With PBEsol, we obtain for rhombohedral Ag6Al(11-20) surface (R-3) (11.3 Å film) a mean density of states in a window of roughly ±0.2 eV centred on EF of 0.317 states/eV per atom.

With r2SCAN, we obtain for a neutral I-on-vanadium antisite (I_V) in a sheet of MgVI4 (36-atom cell) a calculated largest Eg near the Fermi energy of 1.510 eV and a calculated HOMO-LUMO energy gap ΔEHL of 0.222 eV.

With rev-vdW-DF2, we obtain for a neutral S-on-Se antisite in Hf3S4Se2 (P31m) (27-atom cell, from the pure elements) (remark: doubtful: it includes the strain energy of another functional's geometry) a formation energy E_f of -0.62 eV.

Calculations on rhombohedral MgTiN2(11-20) surface (R-3m) (10.5 Å film) with MACE-MPA-0 (machine-learned potential) yield an E_surf of 2.33 J/m².

Calculations on tetragonal Ti2Ru4Ni2AlSi3 (I4mm) with r2SCAN yield a calculated band gap Eg of 0.00 eV.

With vdW-DF-cx, we obtain for orthorhombic CuAuIn (Imma) a calculated band gap Eg of 0.00 eV.

Calculations on orthorhombic FeSO4(100) surface (Pmn21) (8.9 Å film) with PBEsol (remark: not the ground state) yield a total magnetic moment per atom of 0.67 μB per atom.

With LDA, we obtain for the (100) surface of YGeS (I4/mmm) (7.5 Å film) (remark: doubtful: it includes the strain energy of another functional's geometry) an E_surf of 1.23 J/m².